Relaxed structures from a DFT study of Zn at the coincidence interface of Cu(111) with N-terminated wurtzite AlN(000-1)

They can include metastable forms and reference structures, such as a clean host or a free molecule. Learned potentials proposed many of the starting structures, and made any amorphous part.

A slab (Al36Cu87N36Zn, net moment 5.9 μB), relaxed in r2SCAN with the first 31 atoms held:
160
Lattice="8.849 2.1896 0 -6.3207 6.5687 0 0 0 35.87" pbc="T T F"
N 1.267 1.196 14.029
N 4.219 1.945 14.029
N 7.164 2.667 14.021
N -0.851 3.387 14.015
N 2.095 4.127 14.029
N 5.051 4.865 14.015
N -2.94 5.584 14.015
N -0.003 6.316 14.021
N 2.949 7.043 14.021
Al 0.829 2.896 14.648
Al 3.787 3.656 14.648
Al -3.355 7.284 14.648
Al -4.211 4.38 14.658
Al 6.729 4.367 14.658
Al -1.257 5.089 14.658
Al 1.676 5.836 14.672
Al -0.412 8.021 14.672
Al 2.525 8.737 14.672
Cu -0.004 0.984 17.049
Cu 6.314 3.134 16.995
Cu -1.249 3.168 16.955
Cu -2.552 5.348 16.955
Cu 0.017 5.346 16.995
Cu 2.546 5.334 17.049
Cu 5.061 5.319 16.955
Cu -5.071 5.355 16.995
Cu -1.282 7.519 17.049
Cu 1.263 7.531 16.978
Cu 2.513 0.97 17.111
Cu 3.792 3.136 17.111
Cu 1.276 3.161 17.111
N 0.842 2.909 6.502
N 4.634 6.559 6.502
N -0.423 8.018 6.501
N 3.791 3.639 6.729
N 6.741 4.369 6.729
N -1.265 5.098 6.729
N 1.684 5.828 6.728
N -3.372 7.289 6.729
N 2.527 8.748 6.728
Al 1.244 1.284 7.069
Al 4.29 1.914 7.069
Al 7.105 2.61 7.066
Al -0.767 3.373 7.067
Al 2.047 4.07 7.069
Al 5.036 4.933 7.067
Al -3.008 5.53 7.067
Al -0.02 6.393 7.066
Al 3.025 7.023 7.066
N 1.265 1.201 9.017
N 4.208 1.938 9.017
N 7.166 2.669 9.015
N -0.848 3.396 9.016
N 2.109 4.129 9.018
N 5.055 4.851 9.016
N -2.946 5.59 9.016
N 0.001 6.311 9.015
N 2.943 7.047 9.015
Al 0.842 2.908 9.585
Al 3.79 3.639 9.596
Al 6.74 4.368 9.592
Al -1.264 5.098 9.592
Al 1.685 5.829 9.595
Al 4.634 6.56 9.58
Al -3.372 7.289 9.596
Al -0.423 8.018 9.583
Al 2.527 8.748 9.594
N 0.842 2.907 11.512
N 3.789 3.64 11.519
N 6.738 4.367 11.512
N -1.262 5.097 11.511
N 1.685 5.829 11.515
N 4.634 6.562 11.505
N -3.37 7.29 11.519
N -0.423 8.017 11.508
N 2.526 8.749 11.515
Al 1.263 1.203 12.104
Al 4.216 1.938 12.104
Al 7.161 2.665 12.099
Al -0.847 3.392 12.094
Al 2.102 4.127 12.104
Al 5.054 4.86 12.094
Al -2.947 5.584 12.094
Al 0 6.315 12.099
Al 2.949 7.046 12.1
Cu -0.01 2.426 19.121
Cu 5.068 2.408 19.131
Cu 7.581 2.413 19.108
Cu -3.804 4.602 19.064
Cu -1.269 4.617 19.065
Cu 1.262 4.626 19.134
Cu 3.797 4.611 19.12
Cu 6.325 4.604 19.064
Cu -5.074 6.791 19.132
Cu -2.533 6.788 19.118
Cu 0.004 6.801 19.109
Cu 2.52 6.803 19.11
Cu 2.525 2.418 19.162
Cu -2.534 3.872 21.133
Cu -1.278 1.685 21.162
Cu 1.251 1.683 21.187
Cu 3.793 1.679 21.182
Cu 6.32 1.682 21.179
Cu -0.013 3.878 21.169
Cu 2.519 3.88 21.188
Cu 5.053 3.876 21.163
Cu -3.796 6.055 21.162
Cu -1.263 6.057 21.16
Cu 1.258 6.071 21.184
Cu 3.787 6.068 21.161
Cu 2.517 8.255 21.179
Cu 2.52 0.946 23.231
Cu -0.018 0.955 23.242
Cu -1.277 3.142 23.234
Cu 1.249 3.143 23.248
Cu 3.784 3.136 23.232
Cu 6.31 3.142 23.234
Cu -5.066 5.331 23.229
Cu -2.531 5.323 23.218
Cu -0.007 5.33 23.247
Cu 2.519 5.334 23.24
Cu 5.049 5.328 23.218
Cu -1.268 7.513 23.231
Cu 1.256 7.526 23.25
Cu -0.022 2.415 25.315
Cu 2.515 2.402 25.295
Cu 5.05 2.403 25.29
Cu 7.567 2.422 25.314
Cu -3.802 4.59 25.269
Cu -1.271 4.597 25.31
Cu 1.247 4.598 25.319
Cu 3.781 4.589 25.283
Cu 6.311 4.595 25.299
Cu -5.072 6.788 25.288
Cu -2.535 6.78 25.278
Cu -0.008 6.795 25.311
Cu 2.512 6.786 25.299
Cu 1.246 1.674 27.34
Cu 3.798 1.667 27.329
Cu 2.519 3.865 27.343
Cu 5.073 3.85 27.347
Cu -3.804 6.044 27.31
Cu 3.777 6.048 27.312
Cu 2.507 8.243 27.335
Cu -1.294 1.68 27.434
Cu 6.317 1.699 27.39
Cu -2.53 3.843 27.352
Cu -1.26 6.045 27.358
Cu 1.225 6.043 27.391
Zn -0.054 3.874 27.559
Cu 0.105 0.894 29.343
Cu -2.572 5.317 29.306
Cu 5.013 5.336 29.307
Cu -1.254 7.485 29.326
Cu 1.294 7.51 29.338
Cu 2.584 0.901 29.396
Cu 1.408 3.041 29.383
Cu 3.845 3.111 29.351
Cu -5.06 5.294 29.386
Cu 2.546 5.293 29.359

A slab (Al36Cu87N36Zn, net moment 5.9 μB), relaxed in r2SCAN with the first 31 atoms held:
160
Lattice="8.849 2.1896 0 -6.3207 6.5687 0 0 0 35.87" pbc="T T F"
N 1.267 1.196 14.029
N 4.219 1.945 14.029
N 7.164 2.667 14.021
N -0.851 3.387 14.015
N 2.095 4.127 14.029
N 5.051 4.865 14.015
N -2.94 5.584 14.015
N -0.003 6.316 14.021
N 2.949 7.043 14.021
Al 0.829 2.896 14.648
Al 3.787 3.656 14.648
Al -3.355 7.284 14.648
Al -4.211 4.38 14.658
Al 6.729 4.367 14.658
Al -1.257 5.089 14.658
Al 1.676 5.836 14.672
Al -0.412 8.021 14.672
Al 2.525 8.737 14.672
Cu -0.004 0.984 17.049
Cu 6.314 3.134 16.995
Cu -1.249 3.168 16.955
Cu -2.552 5.348 16.955
Cu 0.017 5.346 16.995
Cu 2.546 5.334 17.049
Cu 5.061 5.319 16.955
Cu -5.071 5.355 16.995
Cu -1.282 7.519 17.049
Cu 1.263 7.531 16.978
Cu 2.513 0.97 17.111
Cu 3.792 3.136 17.111
Cu 1.276 3.161 17.111
N 0.842 2.909 6.502
N 4.634 6.559 6.502
N -0.423 8.018 6.501
N 3.791 3.639 6.729
N 6.741 4.369 6.729
N -1.265 5.098 6.729
N 1.684 5.828 6.728
N -3.372 7.289 6.729
N 2.527 8.748 6.728
Al 1.244 1.284 7.069
Al 4.29 1.914 7.068
Al 7.104 2.61 7.066
Al -0.767 3.373 7.067
Al 2.047 4.07 7.069
Al 5.036 4.933 7.067
Al -3.008 5.53 7.067
Al -0.02 6.393 7.066
Al 3.025 7.023 7.066
N 1.265 1.201 9.017
N 4.208 1.938 9.017
N 7.166 2.669 9.015
N -0.848 3.396 9.016
N 2.109 4.129 9.017
N 5.055 4.851 9.016
N -2.946 5.59 9.016
N 0.001 6.311 9.015
N 2.943 7.047 9.015
Al 0.842 2.908 9.585
Al 3.79 3.639 9.596
Al 6.74 4.368 9.592
Al -1.264 5.098 9.592
Al 1.685 5.829 9.594
Al 4.634 6.56 9.58
Al -3.372 7.289 9.596
Al -0.423 8.018 9.583
Al 2.527 8.748 9.594
N 0.842 2.907 11.512
N 3.789 3.64 11.519
N 6.738 4.367 11.511
N -1.262 5.097 11.512
N 1.685 5.829 11.515
N 4.634 6.562 11.505
N -3.37 7.29 11.519
N -0.423 8.017 11.508
N 2.526 8.749 11.515
Al 1.263 1.203 12.104
Al 4.216 1.938 12.104
Al 7.161 2.665 12.099
Al -0.847 3.392 12.094
Al 2.102 4.127 12.104
Al 5.054 4.86 12.094
Al -2.947 5.584 12.094
Al 0 6.315 12.099
Al 2.949 7.046 12.099
Cu -0.01 2.424 19.118
Cu 5.067 2.409 19.135
Cu 7.581 2.41 19.108
Cu -3.804 4.606 19.065
Cu -1.268 4.617 19.059
Cu 1.264 4.626 19.133
Cu 3.798 4.613 19.123
Cu 6.325 4.603 19.063
Cu -5.075 6.794 19.134
Cu -2.534 6.791 19.122
Cu 0.005 6.801 19.108
Cu 2.521 6.804 19.111
Cu 2.525 2.423 19.166
Cu -2.534 3.876 21.122
Cu -1.278 1.678 21.156
Cu 1.253 1.684 21.191
Cu 3.788 1.684 21.189
Cu 6.321 1.679 21.181
Cu -0.012 3.874 21.157
Cu 2.524 3.889 21.197
Cu 5.054 3.878 21.167
Cu -3.8 6.061 21.171
Cu -1.263 6.059 21.153
Cu 1.262 6.071 21.181
Cu 3.788 6.075 21.169
Cu 2.518 8.252 21.183
Cu -0.018 0.952 23.242
Cu -1.279 3.134 23.203
Cu 1.254 3.146 23.241
Cu 6.308 3.14 23.235
Cu 3.785 3.15 23.249
Cu -2.532 5.332 23.209
Cu -0.001 5.322 23.218
Cu 5.055 5.342 23.214
Cu -1.274 7.521 23.226
Cu 2.513 0.956 23.257
Cu -5.074 5.341 23.254
Cu 2.524 5.352 23.262
Cu 1.261 7.52 23.255
Cu -0.019 2.402 25.283
Cu 2.517 2.422 25.322
Cu 5.049 2.408 25.309
Cu 7.569 2.388 25.312
Cu -3.795 4.625 25.269
Cu -1.263 4.569 25.253
Cu 1.272 4.612 25.312
Cu 3.807 4.633 25.293
Cu 6.303 4.596 25.279
Cu -0.011 6.748 25.256
Cu -5.103 6.793 25.33
Cu -2.528 6.787 25.283
Cu 2.485 6.81 25.386
Cu -1.342 1.629 27.317
Cu 3.8 1.652 27.345
Cu 0.067 3.823 27.326
Cu -2.527 3.872 27.318
Cu 2.629 3.948 27.327
Cu -1.235 5.939 27.293
Cu -3.83 6.143 27.316
Cu 3.818 6.21 27.33
Cu -0.007 8.061 27.293
Cu 1.231 1.713 27.365
Cu 5.069 3.858 27.395
Cu 2.48 8.302 27.66
Zn 1.275 6.003 28.089
Cu 6.642 2.516 29.33
Cu -3.34 5.061 29.345
Cu -1.499 7.06 29.334
Cu 2.376 1.062 29.359
Cu -0.246 1.961 29.373
Cu 1.591 3.527 29.381
Cu -0.953 4.457 29.36
Cu 6.098 4.845 29.436
Cu 3.591 5.165 29.371
Cu 4.14 2.854 29.458

A slab (Al36Cu87N36Zn, net moment 5.9 μB), relaxed in r2SCAN with the first 31 atoms held:
160
Lattice="8.849 2.1896 0 -6.3207 6.5687 0 0 0 35.87" pbc="T T F"
N 1.267 1.196 14.029
N 4.219 1.945 14.029
N 7.164 2.667 14.021
N -0.851 3.387 14.015
N 2.095 4.127 14.029
N 5.051 4.865 14.015
N -2.94 5.584 14.015
N -0.003 6.316 14.021
N 2.949 7.043 14.021
Al 0.829 2.896 14.648
Al 3.787 3.656 14.648
Al -3.355 7.284 14.648
Al -4.211 4.38 14.658
Al 6.729 4.367 14.658
Al -1.257 5.089 14.658
Al 1.676 5.836 14.672
Al -0.412 8.021 14.672
Al 2.525 8.737 14.672
Cu -0.004 0.984 17.049
Cu 6.314 3.134 16.995
Cu -1.249 3.168 16.955
Cu -2.552 5.348 16.955
Cu 0.017 5.346 16.995
Cu 2.546 5.334 17.049
Cu 5.061 5.319 16.955
Cu -5.071 5.355 16.995
Cu -1.282 7.519 17.049
Cu 1.263 7.531 16.978
Cu 2.513 0.97 17.111
Cu 3.792 3.136 17.111
Cu 1.276 3.161 17.111
N 0.842 2.909 6.502
N 4.634 6.559 6.501
N -0.423 8.018 6.501
N 3.791 3.639 6.728
N 6.741 4.369 6.728
N -1.265 5.098 6.728
N 1.684 5.828 6.727
N -3.372 7.289 6.729
N 2.527 8.748 6.728
Al 1.244 1.284 7.069
Al 4.29 1.914 7.068
Al 7.105 2.61 7.066
Al -0.767 3.373 7.067
Al 2.048 4.07 7.068
Al 5.036 4.934 7.066
Al -3.008 5.53 7.067
Al -0.021 6.393 7.066
Al 3.025 7.023 7.066
N 1.265 1.201 9.017
N 4.208 1.938 9.017
N 7.166 2.669 9.014
N -0.848 3.396 9.016
N 2.109 4.129 9.017
N 5.055 4.851 9.015
N -2.946 5.59 9.016
N 0.001 6.311 9.014
N 2.943 7.047 9.014
Al 0.842 2.908 9.585
Al 3.79 3.639 9.596
Al 6.74 4.368 9.591
Al -1.264 5.098 9.592
Al 1.685 5.829 9.594
Al 4.634 6.56 9.58
Al -3.372 7.289 9.596
Al -0.423 8.018 9.583
Al 2.527 8.748 9.594
N 0.842 2.907 11.512
N 3.789 3.64 11.518
N 6.738 4.367 11.511
N -1.262 5.097 11.511
N 1.685 5.829 11.515
N 4.634 6.562 11.504
N -3.37 7.29 11.519
N -0.423 8.017 11.508
N 2.526 8.749 11.515
Al 1.263 1.203 12.104
Al 4.216 1.938 12.104
Al 7.161 2.665 12.099
Al -0.847 3.392 12.094
Al 2.102 4.127 12.104
Al 5.054 4.86 12.094
Al -2.947 5.584 12.094
Al -0.001 6.315 12.099
Al 2.949 7.046 12.099
Cu -0.009 2.426 19.12
Cu 5.068 2.409 19.133
Cu 7.582 2.412 19.108
Cu -3.802 4.606 19.063
Cu -1.266 4.618 19.063
Cu 1.265 4.626 19.133
Cu 3.799 4.613 19.12
Cu 6.326 4.605 19.063
Cu -5.074 6.793 19.132
Cu -2.532 6.79 19.12
Cu 0.005 6.802 19.109
Cu 2.521 6.804 19.109
Cu 2.527 2.421 19.165
Cu -2.534 3.875 21.125
Cu -1.277 1.682 21.159
Cu 1.252 1.684 21.188
Cu 3.793 1.68 21.19
Cu 6.321 1.68 21.181
Cu -0.01 3.879 21.165
Cu 2.526 3.883 21.19
Cu 5.057 3.878 21.166
Cu -3.798 6.059 21.165
Cu -1.262 6.059 21.16
Cu 1.262 6.071 21.181
Cu 3.789 6.074 21.16
Cu 2.518 8.253 21.18
Cu -0.017 0.953 23.241
Cu 2.516 0.952 23.241
Cu -1.276 3.143 23.212
Cu 3.791 3.14 23.241
Cu 6.313 3.135 23.238
Cu 1.258 3.151 23.241
Cu -5.07 5.338 23.239
Cu -2.533 5.329 23.212
Cu 0 5.337 23.238
Cu 2.526 5.343 23.242
Cu 5.051 5.337 23.213
Cu -1.265 7.515 23.242
Cu 1.258 7.523 23.256
Cu -0.009 2.413 25.28
Cu 2.519 2.411 25.302
Cu 5.055 2.399 25.313
Cu 7.577 2.396 25.327
Cu -3.806 4.607 25.269
Cu -1.265 4.6 25.268
Cu 1.261 4.614 25.313
Cu 3.785 4.599 25.282
Cu 6.308 4.592 25.268
Cu -5.081 6.788 25.313
Cu -2.54 6.788 25.282
Cu 0.002 6.798 25.329
Cu 2.507 6.796 25.329
Cu -1.291 1.665 27.319
Cu 1.236 1.682 27.344
Cu 3.787 1.656 27.345
Zn -2.537 3.865 27.338
Cu 0.002 3.858 27.35
Cu 2.535 3.879 27.345
Cu -1.255 6.044 27.321
Cu 3.784 6.076 27.321
Cu 5.037 3.861 27.354
Cu -3.802 6.066 27.353
Cu 6.305 1.705 27.457
Cu 1.232 6.035 27.459
Cu 2.546 8.235 27.459
Cu 2.441 0.934 29.346
Cu -0.139 1.113 29.338
Cu 3.831 3.076 29.346
Cu 1.278 3.211 29.346
Cu -3.83 4.602 29.33
Cu -1.242 4.616 29.33
Cu 6.324 4.559 29.331
Cu 2.726 5.355 29.338
Cu -1.355 7.321 29.338
Cu 1.251 7.516 29.386

A slab (Al36Cu87N36Zn, net moment 5.9 μB), relaxed in r2SCAN with the first 31 atoms held:
160
Lattice="8.849 2.1896 0 -6.3207 6.5687 0 0 0 35.87" pbc="T T F"
N 1.267 1.196 14.029
N 4.219 1.945 14.029
N 7.164 2.667 14.021
N -0.851 3.387 14.015
N 2.095 4.127 14.029
N 5.051 4.865 14.015
N -2.94 5.584 14.015
N -0.003 6.316 14.021
N 2.949 7.043 14.021
Al 0.829 2.896 14.648
Al 3.787 3.656 14.648
Al -3.355 7.284 14.648
Al -4.211 4.38 14.658
Al 6.729 4.367 14.658
Al -1.257 5.089 14.658
Al 1.676 5.836 14.672
Al -0.412 8.021 14.672
Al 2.525 8.737 14.672
Cu -0.004 0.984 17.049
Cu 6.314 3.134 16.995
Cu -1.249 3.168 16.955
Cu -2.552 5.348 16.955
Cu 0.017 5.346 16.995
Cu 2.546 5.334 17.049
Cu 5.061 5.319 16.955
Cu -5.071 5.355 16.995
Cu -1.282 7.519 17.049
Cu 1.263 7.531 16.978
Cu 2.513 0.97 17.111
Cu 3.792 3.136 17.111
Cu 1.276 3.161 17.111
N 0.842 2.909 6.503
N 4.634 6.559 6.502
N -0.424 8.018 6.501
N 3.791 3.639 6.73
N 6.74 4.369 6.729
N -1.265 5.098 6.729
N 1.685 5.828 6.729
N -3.373 7.288 6.73
N 2.526 8.748 6.729
Al 1.244 1.284 7.069
Al 4.289 1.914 7.069
Al 7.104 2.61 7.067
Al -0.767 3.373 7.068
Al 2.047 4.07 7.069
Al 5.035 4.933 7.068
Al -3.008 5.53 7.068
Al -0.02 6.393 7.067
Al 3.025 7.023 7.067
N 1.264 1.201 9.018
N 4.208 1.938 9.018
N 7.165 2.669 9.015
N -0.848 3.396 9.017
N 2.109 4.128 9.018
N 5.055 4.851 9.017
N -2.947 5.59 9.016
N 0.001 6.311 9.015
N 2.943 7.047 9.015
Al 0.842 2.908 9.585
Al 3.79 3.639 9.597
Al 6.74 4.368 9.592
Al -1.264 5.098 9.592
Al 1.685 5.829 9.595
Al 4.633 6.56 9.581
Al -3.372 7.289 9.596
Al -0.423 8.018 9.583
Al 2.526 8.748 9.595
N 0.841 2.907 11.513
N 3.789 3.64 11.519
N 6.737 4.367 11.512
N -1.262 5.097 11.512
N 1.685 5.829 11.515
N 4.634 6.562 11.505
N -3.37 7.29 11.519
N -0.423 8.017 11.509
N 2.526 8.749 11.515
Al 1.263 1.203 12.104
Al 4.216 1.938 12.104
Al 7.161 2.665 12.099
Al -0.847 3.392 12.094
Al 2.102 4.127 12.104
Al 5.054 4.86 12.094
Al -2.947 5.584 12.094
Al 0 6.315 12.099
Al 2.949 7.046 12.099
Cu -0.008 2.427 19.12
Cu 5.069 2.409 19.133
Cu 7.582 2.412 19.109
Cu -3.803 4.606 19.062
Cu -1.266 4.619 19.062
Cu 1.266 4.627 19.133
Cu 3.8 4.613 19.12
Cu 6.327 4.604 19.062
Cu -5.074 6.794 19.132
Cu -2.532 6.791 19.12
Cu 0.006 6.802 19.109
Cu 2.521 6.805 19.11
Cu 2.527 2.421 19.164
Cu -2.533 3.875 21.122
Cu -1.275 1.682 21.157
Cu 1.253 1.685 21.188
Cu 3.794 1.681 21.188
Cu 6.322 1.68 21.183
Cu -0.01 3.881 21.162
Cu 2.526 3.884 21.189
Cu 5.059 3.877 21.164
Cu -3.798 6.059 21.164
Cu -1.262 6.06 21.159
Cu 1.261 6.072 21.184
Cu 3.789 6.074 21.16
Cu 2.519 8.253 21.183
Cu -0.013 0.953 23.242
Cu 2.517 0.952 23.239
Cu -1.274 3.144 23.208
Cu 3.792 3.142 23.238
Cu 6.319 3.14 23.237
Cu 1.256 3.154 23.237
Cu -5.067 5.335 23.244
Cu -2.533 5.327 23.209
Cu -0.004 5.339 23.243
Cu 2.524 5.344 23.243
Cu 5.052 5.337 23.21
Cu -1.264 7.517 23.241
Cu 1.259 7.524 23.261
Cu -0.01 2.415 25.277
Cu 2.514 2.416 25.292
Cu 5.067 2.409 25.302
Cu 7.582 2.401 25.33
Cu -3.797 4.6 25.274
Cu -1.271 4.593 25.274
Cu 1.255 4.617 25.315
Cu 3.787 4.604 25.278
Cu 6.311 4.603 25.27
Cu -5.077 6.784 25.314
Cu -2.537 6.777 25.273
Cu 0.002 6.799 25.335
Cu 2.509 6.795 25.334
Cu -1.297 1.682 27.311
Cu 1.226 1.678 27.343
Zn 3.796 1.657 27.346
Cu -2.533 3.866 27.332
Cu 2.531 3.893 27.343
Cu 5.044 3.889 27.349
Cu -1.251 6.02 27.323
Cu 3.796 6.078 27.317
Cu -0.007 3.851 27.35
Cu -3.794 6.047 27.355
Cu 6.322 1.712 27.469
Cu 1.235 6.037 27.466
Cu 2.551 8.236 27.464
Cu -0.151 1.126 29.334
Cu 1.291 3.21 29.343
Cu -3.818 4.578 29.316
Cu -1.258 4.596 29.318
Cu 6.326 4.564 29.316
Cu 2.739 5.361 29.337
Cu 2.435 0.926 29.359
Cu 3.845 3.085 29.362
Cu -1.343 7.299 29.353
Cu 1.264 7.515 29.395

A slab (Al36Cu87N36Zn, net moment 3.9 μB), relaxed in r2SCAN with the first 31 atoms held:
160
Lattice="8.849 2.1896 0 -6.3207 6.5687 0 0 0 35.87" pbc="T T F"
N 1.267 1.196 14.029
N 4.219 1.945 14.029
N 7.164 2.667 14.021
N -0.851 3.387 14.015
N 2.095 4.127 14.029
N 5.051 4.865 14.015
N -2.94 5.584 14.015
N -0.003 6.316 14.021
N 2.949 7.043 14.021
Al 0.829 2.896 14.648
Al 3.787 3.656 14.648
Al -3.355 7.284 14.648
Al -4.211 4.38 14.658
Al 6.729 4.367 14.658
Al -1.257 5.089 14.658
Al 1.676 5.836 14.672
Al -0.412 8.021 14.672
Al 2.525 8.737 14.672
Cu -0.004 0.984 17.049
Cu 6.314 3.134 16.995
Cu -1.249 3.168 16.955
Cu -2.552 5.348 16.955
Cu 0.017 5.346 16.995
Cu 2.546 5.334 17.049
Cu 5.061 5.319 16.955
Cu -5.071 5.355 16.995
Cu -1.282 7.519 17.049
Cu 1.263 7.531 16.978
Cu 2.513 0.97 17.111
Cu 3.792 3.136 17.111
Cu 1.276 3.161 17.111
Zn -2.51 3.877 5.327
N 5.875 1.456 6.497
N -2.143 2.264 6.485
N -4.152 4.351 6.476
N -1.34 5.045 6.485
N 0.824 2.914 6.56
N 8.835 2.186 6.681
N 1.67 5.829 6.681
N 3.775 3.647 6.766
N -3.39 7.291 6.766
Al 7.075 2.705 6.934
Al -0.095 6.328 6.934
Al 3.021 7.024 7.012
Al 1.228 1.285 7.097
Al 4.27 1.92 7.084
Al -0.794 3.381 7.121
Al 2.034 4.077 7.097
Al 5.056 4.868 7.176
Al -2.956 5.574 7.176
N 7.165 2.685 8.948
N -0.008 6.297 8.948
N 1.266 1.199 9.035
N 4.206 1.939 9.03
N -0.849 3.396 9.044
N 2.111 4.13 9.035
N 2.96 7.042 8.965
N 5.053 4.86 9.064
N -2.953 5.583 9.064
Al -0.405 8.012 9.525
Al 0.84 2.909 9.595
Al 3.786 3.636 9.619
Al 6.75 4.36 9.601
Al -1.251 5.099 9.601
Al 1.674 5.838 9.561
Al 4.624 6.562 9.625
Al -3.374 7.295 9.619
Al 2.513 8.746 9.561
N 0.843 2.906 11.521
N 3.789 3.639 11.532
N 6.739 4.363 11.518
N -1.259 5.1 11.518
N 1.684 5.835 11.496
N 4.628 6.564 11.527
N -3.37 7.29 11.532
N -0.417 8.015 11.481
N 2.522 8.744 11.496
Al 1.258 1.2 12.101
Al 4.224 1.935 12.099
Al 7.16 2.659 12.094
Al -0.845 3.392 12.094
Al 2.1 4.131 12.101
Al 5.055 4.857 12.1
Al -2.944 5.586 12.1
Al 0.002 6.321 12.094
Al 2.941 7.048 12.103
Cu -0.009 2.425 19.12
Cu 5.069 2.41 19.132
Cu 7.583 2.413 19.11
Cu -3.803 4.603 19.064
Cu -1.268 4.618 19.067
Cu 1.263 4.625 19.133
Cu 3.798 4.612 19.119
Cu 6.326 4.606 19.068
Cu -5.075 6.79 19.131
Cu -2.533 6.789 19.118
Cu 0.005 6.802 19.111
Cu 2.52 6.802 19.11
Cu 2.525 2.419 19.16
Cu -2.534 3.876 21.136
Cu -1.278 1.684 21.165
Cu 1.252 1.681 21.181
Cu 3.793 1.681 21.181
Cu 6.32 1.685 21.184
Cu -0.015 3.877 21.167
Cu 2.52 3.88 21.183
Cu 5.055 3.879 21.169
Cu -3.795 6.056 21.163
Cu -1.264 6.061 21.164
Cu 1.258 6.07 21.181
Cu 3.79 6.067 21.162
Cu 2.518 8.25 21.18
Cu 2.521 0.948 23.227
Cu -0.014 0.951 23.237
Cu -1.282 3.144 23.236
Cu 1.251 3.141 23.232
Cu 3.786 3.143 23.233
Cu 6.312 3.15 23.248
Cu -5.061 5.328 23.232
Cu -2.534 5.329 23.23
Cu -0.01 5.333 23.241
Cu 2.521 5.335 23.234
Cu 5.054 5.335 23.232
Cu -1.269 7.522 23.235
Cu 1.256 7.523 23.249
Cu -0.019 2.407 25.289
Cu 2.515 2.402 25.285
Cu 5.046 2.414 25.302
Cu 7.572 2.413 25.308
Cu -3.798 4.593 25.299
Cu -1.279 4.598 25.31
Cu 1.247 4.591 25.291
Cu 3.786 4.595 25.287
Cu 6.308 4.601 25.329
Cu -5.062 6.78 25.284
Cu -2.537 6.785 25.291
Cu -0.02 6.796 25.305
Cu 2.522 6.78 25.295
Cu 1.241 1.675 27.315
Cu 3.797 1.659 27.329
Cu 2.528 3.87 27.317
Cu 1.245 6.051 27.314
Cu 2.512 8.238 27.323
Cu -1.293 1.691 27.399
Cu 6.314 1.721 27.383
Cu -0.051 3.841 27.375
Cu -2.54 3.862 27.401
Cu 5.06 3.877 27.398
Cu -3.778 6.023 27.359
Cu -1.294 6.028 27.374
Cu 3.824 6.027 27.367
Cu 0.055 0.904 29.312
Cu 2.522 0.932 29.34
Cu 1.251 3.123 29.336
Cu 3.717 3.083 29.317
Cu -5.104 5.317 29.313
Cu 2.516 5.3 29.334
Cu 0.045 5.35 29.323
Cu -1.273 7.507 29.322
Cu 1.266 7.494 29.349
